Calculated properties

amorphous In-Ga-Zn oxide (In:Ga:Zn = 2:1:2), defect-free
functional: r2SCAN
remark: such values missed their lab check, which had only other elements; a learned potential made the glass
mean size of the quadrupole coupling C_Q of ¹¹⁵In (mean over 7 quenched samples): 198 MHz
mean size of the quadrupole coupling C_Q of ¹¹⁵In (lowest of 7 quenched samples): 189 MHz
mean size of the quadrupole coupling C_Q of ¹¹⁵In (highest of 7 quenched samples): 210 MHz
scatter (1σ) of the mean size of the quadrupole coupling C_Q of ¹¹⁵In (over 7 quenched samples): 9 MHz

amorphous In-Ga-Zn-O (In:Ga:Zn = 3:2:1), 36 In atoms, defect-free, melt-quenched sample 8
functional: LAK on r2SCAN geometries
remark: such values missed their lab check, which had only other elements; a learned potential made the glass
mean size of the quadrupole coupling C_Q of ¹¹⁵In (over all): 219 MHz
mean size of the quadrupole coupling C_Q of ¹¹⁵In (over the 14 bonded to 5 O): 223 MHz
mean size of the quadrupole coupling C_Q of ¹¹⁵In (over the 21 bonded to 6 O): 205 MHz

amorphous In-Ga-Zn-O (In:Ga:Zn = 4:1:1), without defects
functional: HSE06 on r2SCAN geometries
remark: such values missed their lab check, which had only other elements; a learned potential made the glass
mean size of the quadrupole coupling C_Q of ¹¹⁵In (mean over 7 quenched samples): 210 MHz
mean size of the quadrupole coupling C_Q of ¹¹⁵In (lowest of 7 quenched samples): 195 MHz
mean size of the quadrupole coupling C_Q of ¹¹⁵In (highest of 7 quenched samples): 225 MHz
scatter (1σ) of the mean size of the quadrupole coupling C_Q of ¹¹⁵In (over 7 quenched samples): 10 MHz

amorphous In-Zn oxide (In:Zn = 2:1), 48 In atoms, defect-free, quenched sample 6
functional: r2SCAN with semicore states
remark: such values missed their lab check, which had only other elements; a learned potential made the glass
mean size of the quadrupole coupling C_Q of ¹¹⁵In (over all): 200 MHz
mean size of the quadrupole coupling C_Q of ¹¹⁵In (over the 18 bonded to 5 O): 188 MHz
mean size of the quadrupole coupling C_Q of ¹¹⁵In (over the 28 bonded to 6 O): 208 MHz

amorphous In-Ga-Zn-O (In:Ga:Zn = 2:1:3), 24 In atoms, defect-free, melt-quenched sample 5
functional: LAK on r2SCAN geometries
remark: such values missed their lab check, which had only other elements; a learned potential made the glass
mean size of the quadrupole coupling C_Q of ¹¹⁵In (over all): 185 MHz
mean size of the quadrupole coupling C_Q of ¹¹⁵In (over the 10 bonded to 5 O): 207 MHz
mean size of the quadrupole coupling C_Q of ¹¹⁵In (over the 12 bonded to 6 O): 158 MHz

non-crystalline In-Ga oxide of metal composition In:Ga = 2:1, 48 In atoms, defect-free, melt-quenched sample 8
functional: r2SCAN with semicore states
remark: such values missed their lab check, which had only other elements; a learned potential made the glass
mean size of the quadrupole coupling C_Q of ¹¹⁵In (over all): 234 MHz
mean size of the quadrupole coupling C_Q of ¹¹⁵In (over the 14 bonded to 5 O): 241 MHz
mean size of the quadrupole coupling C_Q of ¹¹⁵In (over the 30 bonded to 6 O): 233 MHz
mean size of the quadrupole coupling C_Q of ¹¹⁵In (over the 4 bonded to 7 O): 221 MHz